Calculated properties

Ba<sub>3</sub>ZnO<sub>4</sub> (#167), (11-20) facet by r²SCAN → E<sub>surf</sub> 0.75 J m⁻²
BaCu<sub>2</sub>O<sub>2</sub> (#141), (1 0 0) facet by r²SCAN+rVV10 → E<sub>surf</sub> 0.79 J m⁻²
FeCoSi (#62), (2 1 0) facet by r²SCAN → E<sub>surf</sub> 1.83 J m⁻²
Y<sub>3</sub>AlN (#221), (2 1 1) facet by r²SCAN → E<sub>surf</sub> 1.49 J m⁻²
Ti<sub>2</sub>Nb<sub>3</sub>Mo<sub>4</sub> (#164), (10-12) facet by r²SCAN+rVV10 → E<sub>surf</sub> 2.97 J m⁻²
PaIr3 (Pm-3m), (110) surface by r²SCAN → E<sub>surf</sub> 2.56 J m⁻²
BaAl2Sb2O7 (R32), (01-12) surface by r²SCAN → E<sub>surf</sub> 0.87 J m⁻²
Na3Mg2SbS6 (C2/m), (010) surface by r²SCAN → E<sub>surf</sub> 0.51 J m⁻²
Ti<sub>4</sub>MoRe<sub>5</sub> (#123), (1 1 1) facet by r²SCAN → E<sub>surf</sub> 3.23 J m⁻²
Cu<sub>2</sub>HfGa (#194), (20-23) facet by r²SCAN (remark: perhaps lowered by a distortion) → E<sub>surf</sub> 2.03 J m⁻²
BErFe4 (10-11) (P6/mmm) by r²SCAN → E<sub>surf</sub> 2.32 J m⁻²
Mo3Te4 (R-3), (01-12) surface by r²SCAN → E<sub>surf</sub> 0.37 J m⁻²